{"compound": "Hf₀.₅Zr₀.₅O₂ with the monoclinic P21/c structure, Sc acceptors on 18.8% of the cation sublattice, O-site vacancies (4.69%) providing charge compensation", "system": "no applied stress, one SQS realization with cell contents Hf₁₃Zr₁₃Sc₆O₆₁", "method": "GGA-PBEsol", "remark": "not checked against measurements", "minimum pseudocubic lattice parameter [Å]": 5.128, "pseudocubic lattice parameter b_pc, with a_pc ≤ b_pc ≤ c_pc [Å]": 5.145, "longest pseudocubic lattice constant [Å]": 5.277}
{"compound": "monoclinic (P21/c) Hf0.5Zr0.5O2 with Er on 6.25% of the cation sites and compensating vacancies on 1.56% of the O sites", "system": "clamped to the polar phase's (111) plane at 0% biaxial strain, in its own lowest orientation, one quasi-random Hf15Zr15Er2O63 cell", "method": "r²SCAN", "remark": "not checked against measurements; the monoclinic phase is strongly distorted", "minimum pseudocubic lattice parameter [Å]": 5.107, "pseudocubic lattice parameter b_pc, with a_pc ≤ b_pc ≤ c_pc [Å]": 5.204, "longest pseudocubic lattice constant [Å]": 5.409}
{"compound": "Hf₀.₅Zr₀.₅O₂ with the monoclinic P21/c structure, Mn acceptors on 3.12% of the cation sublattice, O-site vacancies (1.56%) providing charge compensation", "system": "no applied stress, one SQS realization with cell contents Zr₁₆Hf₁₅MnO₆₃", "method": "GGA-PBEsol", "remark": "not checked against measurements", "minimum pseudocubic lattice parameter [Å]": 5.118, "pseudocubic lattice parameter b_pc, with a_pc ≤ b_pc ≤ c_pc [Å]": 5.187, "longest pseudocubic lattice constant [Å]": 5.287}
{"compound": "tetragonal (P42/nmc) Hf0.5Zr0.5O2 with Mg on 3.12% of the cation sites and compensating vacancies on 1.56% of the O sites", "system": "stress-free, one quasi-random Zr16Hf15MgO63 cell", "method": "r²SCAN", "remark": "not checked against measurements", "minimum pseudocubic lattice parameter [Å]": 5.078, "pseudocubic lattice parameter b_pc, with a_pc ≤ b_pc ≤ c_pc [Å]": 5.079, "longest pseudocubic lattice constant [Å]": 5.199}